At the r2SCAN+rVV10 level, Be2 F7 H4 Li2 N1 (Pnma) shows a frequency of ¹⁴N's highest NQR line of 0.166 MHz. At the phonons alone in PBEsol, at 300 K level, Cl1 N1 Sc2 (P6_3/mmc) shows a mean free path of electrons at 300 K of 13.3 nm. At the r2SCAN level, CsGaS2-mC16 shows a density of 3.51 g/cm³, an energy above competing phases of 12 meV/atom and a cohesive energy of 3.61 eV/atom. According to r2SCAN+U+rVV10, Cr1 O2 Rb1 (R-3m) has an electron effective mass of 0.65 m_e.